When a neutral Te antisite on the Ag site in Cs5AgO2Te in P4/mmm (calculated in a cell of 36 atoms) is calculated with PBEsol, the total spin magnetic moment of the cell is 1 μB and the maximum spin magnetic moment on a single atom is 0.190 μB. When a Pb-on-La substitution in LTO La2NiO4 (doped with 12.5% lead) is calculated with HSE06 (remark: doubtful), the total spin magnetic moment of the cell is 7 μB and the maximum spin magnetic moment on a single atom is 1.588 μB. When a Pb-on-Ni substitution in NiO in R-3m (1 in every 14 substituted) is calculated with PBEsol+SOC, the total spin magnetic moment of the cell is 1.99 μB, the maximum spin magnetic moment on a single atom is 1.290 μB and the maximum on-site orbital magnetic moment (absolute value) is 0.126 μB. We ran MS-B86bl on substitutional vanadium (site 2 of 3) in open-framework Si (Si24) (1 in every 36 substituted) and found that its total spin magnetic moment of the cell is 1.001 μB and its maximum spin magnetic moment on a single atom is 1.227 μB. When a neutral Sr vacancy in Sr2GeO4 in I4/mmm (35-atom cell) is calculated with PBEsol, the total spin magnetic moment of the cell is 2 μB and the maximum spin magnetic moment on a single atom is 0.186 μB. When a Cl-on-Se substitution in CsGaSe2 in C2/c (1 in every 16 substituted) is calculated with PBEsol, the total spin magnetic moment of the cell is 1 μB and the maximum spin magnetic moment on a single atom is 0.239 μB. We ran AM05+U on a Mn-on-Ca substitution in scheelite CaWO4 (doped with 12.5% manganese) and found that its total spin magnetic moment of the cell is 4.999 μB and its maximum spin magnetic moment on a single atom is 4.679 μB. We ran GAM on a Zr-on-Ni substitution in wolframite-type NiMoO4 (1 in every 4 substituted) (remark: not the ground state) and found that its total spin magnetic moment of the cell is 3.999 μB and its maximum spin magnetic moment on a single atom is 1.337 μB. When an Ag-on-Hg substitution in HgGa2Se3Te in P1 (1 in every 5 substituted) is calculated with r²SCAN+D3(BJ)-ATM (remark: doubtful: the moment doesn't fit the electron count, so bands are partly filled on this k-mesh), the total spin magnetic moment of the cell is 0.892 μB and the maximum spin magnetic moment on a single atom is 0.201 μB. We ran PBEsol on a Cu-on-Zn substitution (site 1 of 2) in MgCd3Zn2O6 in Pm (1 in every 4 substituted) and found that its total spin magnetic moment of the cell is 1.031 μB and its maximum spin magnetic moment on a single atom is 0.562 μB. When a neutral missing Zn atom in Mg2CdZnO4 in P4/mmm (calculated in a cell of 32 atoms) is calculated with LDA (remark: doubtful: the moment doesn't fit the electron count, so bands are partly filled on this k-mesh), the total spin magnetic moment of the cell is 1.711 μB and the maximum spin magnetic moment on a single atom is 0.139 μB. We ran optB88-vdW on Pb substituting for Y in YAlO3 in Pnma (1 in 8) and found that its total spin magnetic moment of the cell is 0.995 μB and its maximum spin magnetic moment on a single atom is 0.230 μB. We ran LAK on a N-on-O substitution in KRhO2 in R-3m (doped with 25% nitrogen) and found that its total spin magnetic moment of the cell is 1 μB and its maximum spin magnetic moment on a single atom is 0.451 μB. We ran BEEF-vdW on a K-on-Sr substitution in tetragonal perovskite SrHfO3 (1 in every 6 substituted) and found that its total spin magnetic moment of the cell is 0.986 μB and its maximum spin magnetic moment on a single atom is 0.066 μB. We ran r²SCAN+rVV10 on a Fe-on-Ge substitution in scheelite ZrGeO4 (1 in every 8 substituted) and found that its total spin magnetic moment of the cell is 4 μB and its maximum spin magnetic moment on a single atom is 3.121 μB. We ran TASK on P substituting for Sn in cubic Ca2Sn in Fm-3m (1 in 8) (remark: doubtful: the moment doesn't fit the electron count, so bands are partly filled on this k-mesh) and found that its total spin magnetic moment of the cell is 0.778 μB and its maximum spin magnetic moment on a single atom is 0.016 μB. We ran TM on Bi substituting for Ti (6-fold site) in LiScTi2O6 in R3 (1 in 8) and found that its total spin magnetic moment of the cell is 0.999 μB and its maximum spin magnetic moment on a single atom is 0.190 μB. We ran r²SCAN+D3(BJ)-ATM on Ta substituting for W (site 1 of 2) in Mg3WO6 in R-3 (1 in 4) and found that its total spin magnetic moment of the cell is 1 μB and its maximum spin magnetic moment on a single atom is 0.072 μB. We ran r2SCAN on Cs substituting for Rb in Rb2NiBr5 in I4mm (1 in 8) and found that its total spin magnetic moment of the cell is 4 μB and its maximum spin magnetic moment on a single atom is 0.919 μB. When a neutral Ba interstitial in BaCoSi in P4/nmm (24-atom cell) is calculated with AM05 (remark: doubtful), the total spin magnetic moment of the cell is 0.002 μB. We ran r²SCAN+rVV10 on a Cr-on-Cu substitution (site 2 of 3) in γ-CuMoO4 (1 in every 6 substituted) and found that its total spin magnetic moment of the cell is 7 μB and its maximum spin magnetic moment on a single atom is 2.447 μB. We ran r²SCAN+D3(BJ) on a Te-on-I substitution (site 3 of 3) in Ti2BrI5 in Amm2 (1 in every 20 substituted) (remark: doubtful) and found that its total spin magnetic moment of the cell is 5 μB. We ran PBEsol on an In-on-Sn substitution in Ca2SnO4 in Imma (1 in every 4 substituted) (remark: doubtful: the moment doesn't fit the electron count, so bands are partly filled on this k-mesh) and found that its total spin magnetic moment of the cell is 0.666 μB and its maximum spin magnetic moment on a single atom is 0.092 μB. When B substituting for Ge in clinopyroxene MgGeO3 in C2/c (25% B) is calculated with PBEsol, the total spin magnetic moment of the cell is 1 μB and the maximum spin magnetic moment on a single atom is 0.466 μB. We ran PBEsol on a neutral Na-on-Hg antisite in NaHgSe in C2/m (24-atom cell) and found that its total spin magnetic moment of the cell is 1 μB and its maximum spin magnetic moment on a single atom is 0.261 μB. When a neutral missing O atom (next to 2 Sc) in Ba3Sc2WO9 in P-3m1 (calculated in a cell of 30 atoms) is calculated with r2SCAN (remark: doubtful), the total spin magnetic moment of the cell is 1.972 μB. We ran LDA on a Br-on-Te substitution (site 4 of 4) in In5Ga3Te4Se4 in Pm (1 in every 8 substituted) (remark: doubtful) and found that its total spin magnetic moment of the cell is 0.282 μB and its maximum spin magnetic moment on a single atom is 0.026 μB. When a Hg-on-Au substitution in KAuSe in Cmcm (1 in every 8 substituted) is calculated with optB88-vdW, the total spin magnetic moment of the cell is 0.999 μB and the maximum spin magnetic moment on a single atom is 0.193 μB. When the neutral N interstitial in MoMnIr2 in P4/mmm (calculated in a cell of 32 atoms) is calculated with BEEF-vdW (remark: doubtful), the total spin magnetic moment of the cell is 8.414 μB. When In substituting for S in beta-GaS in P63/mmc (1 in 16) is calculated with rev-vdW-DF2 (remark: doubtful), the total spin magnetic moment of the cell is 0.107 μB and the maximum spin magnetic moment on a single atom is 0.009 μB. We ran PBEsol on a neutral missing Tl atom in Rb4TlF5 in I4 (calculated in a cell of 40 atoms) and found that its total spin magnetic moment of the cell is 1 μB and its maximum spin magnetic moment on a single atom is 0.259 μB. We ran r²SCAN+D3(BJ) on an In-on-Zr substitution in Rb2ZrCl4Br2 in C2/m (1 in every 4 substituted) (remark: doubtful: the moment doesn't fit the electron count, so bands are partly filled on this k-mesh) and found that its total spin magnetic moment of the cell is 0.750 μB and its maximum spin magnetic moment on a single atom is 0.108 μB.